Calculated properties

- AgAlTeSe (I212121): PET-OMat-S+D3(BJ) (machine-learned potential) aggregate shear-wave velocity VS 1.621 km s⁻¹, θD^el 181.6 K
- cubic MnCdAl4O8 (#216): MACE-MPA-0 (machine-learned potential) aggregate shear-wave velocity VS 3.847 km s⁻¹, θD^el 585.4 K
- monoclinic La5NO2Se2S2 (#12): SevenNet-0 (machine-learned potential) aggregate shear-wave velocity VS 2.383 km s⁻¹, θD^el 278.3 K
- Al2SiGeO6 (P31m): SevenNet-l3i5 (machine-learned potential) aggregate shear-wave velocity VS 4.362 km s⁻¹, θD^el 636.1 K
- orthorhombic Pd5Ag2Au (#65): HSE06 aggregate shear-wave velocity VS 1.714 km s⁻¹, θD^el 229.4 K
- orthorhombic IrRhSn (#62): PBEsol aggregate shear-wave velocity VS 2.297 km s⁻¹, θD^el 307.3 K
- NbW2B6 (R-3m): PET-OMAD-S (machine-learned potential) aggregate shear-wave velocity VS 3.826 km s⁻¹, θD^el 613.0 K
- tetragonal YMnGe (#129): PBEsol aggregate shear-wave velocity VS 2.978 km s⁻¹, θD^el 373.8 K
- Ru2P3N (Pm): MACE-MPA-0 (machine-learned potential) aggregate shear-wave velocity VS 3.257 km s⁻¹, θD^el 456.8 K
- orthorhombic Hf2Ta4SiGe3 (#38): PET-MAD-S 1.6 (machine-learned potential) aggregate shear-wave velocity VS 2.623 km s⁻¹, θD^el 338.6 K
- Ru3CoRh2Al6 (Cmmm): PET-OMat-S (machine-learned potential) aggregate shear-wave velocity VS 3.687 km s⁻¹, θD^el 516.0 K
- tetragonal MgMnNi2N (#123): r2SCAN aggregate shear-wave velocity VS 3.482 km s⁻¹, θD^el 511.6 K
- Cd4ZnHg3Se4Te4 (Cm): MACE-MPA-0+D3(BJ) (machine-learned potential) aggregate shear-wave velocity VS 1.337 km s⁻¹, θD^el 142.2 K
- rhombohedral BeHg3TeS3 (#160): SevenNet-0 (machine-learned potential) aggregate shear-wave velocity VS 1.409 km s⁻¹, θD^el 160.5 K
- orthorhombic YCuO3 (#57): PBEsol aggregate shear-wave velocity VS 3.409 km s⁻¹, θD^el 496.6 K
- SrMnNiGe2 (I-4m2): PBEsol aggregate shear-wave velocity VS 2.598 km s⁻¹, θD^el 328.8 K
- Mg2CdY3Au2Ag (Amm2): MACE-MPA-0 (machine-learned potential) aggregate shear-wave velocity VS 1.809 km s⁻¹, θD^el 211.5 K
- triclinic Mg2CdHgTeSe3 (#1): PET-OMAD-S (machine-learned potential) aggregate shear-wave velocity VS 1.532 km s⁻¹, θD^el 167.9 K
- orthorhombic V2FePt5 (#65): MACE-MPA-0 (machine-learned potential) aggregate shear-wave velocity VS 2.739 km s⁻¹, θD^el 372.4 K
- monoclinic Sr3Zn6Al3SiGe2 (#5): SevenNet-l3i5 (machine-learned potential) aggregate shear-wave velocity VS 2.012 km s⁻¹, θD^el 245.8 K
- monoclinic AlGaS3 (#9): SevenNet-0 (machine-learned potential) aggregate shear-wave velocity VS 2.424 km s⁻¹, θD^el 273.9 K
- monoclinic ordered Sc4Se1.5S1.5 (#12): MACE-MPA-0 (machine-learned potential) aggregate shear-wave velocity VS 3.148 km s⁻¹, θD^el 379.9 K
- monoclinic Mn2HfZr2S8 (#12): PET-OMat-S (machine-learned potential) aggregate shear-wave velocity VS 2.333 km s⁻¹, θD^el 278.6 K
- monoclinic AlNb2W5 (#6): PBEsol aggregate shear-wave velocity VS 2.579 km s⁻¹, θD^el 341.7 K